Computed values

compound; case; functional; remark; share of sites whose stable charge is +1 [%]
single hydrogen atom at an oxygen vacancy site in a-SnO2; sample size 12 (sites that can act as electron traps), Fermi level at EC; HSE06 (relaxed in HSE06); "a learned potential made the glass; not checked against measurements"; 100
substitutional H on an O site in amorphous indium germanium oxide (In/Ge = 5/1); sample size 12 (sites that can act as electron traps), Fermi level at EC; DD-PBE0; "a learned potential made the glass; not checked against measurements"; 100
hydrogen interstitial defect in a-In-W-O, In/W = 14/1; sample size 17 (sites that can act as electron traps), Fermi level at EC; HSE06 (relaxed in HSE06); "a learned potential made the glass; not checked against measurements; single trapped electrons weren't searched, and may be lower in hybrids"; 100
an O vacancy holding one H in amorphous In-Ga-Sn-Zn oxide (In:Ga:Sn:Zn = 2:1:1:2); 12 sampled sites that can trap electrons, Fermi level at the conduction band minimum; r²SCAN; "a learned potential made the glass; not checked against measurements"; 100